krypton [Im-3m, cubic]
functional: DFT (LDA)
remark: doubtful: it includes the strain energy of another functional's geometry
total energy with respect to the face-centered cubic phase: 4.65 meV atom⁻¹

Xe [Im-3m]
functional: DFT-PBEsol
remark: doubtful: it includes the strain energy of another functional's geometry
total energy with respect to the face-centered cubic phase: 2.45 meV atom⁻¹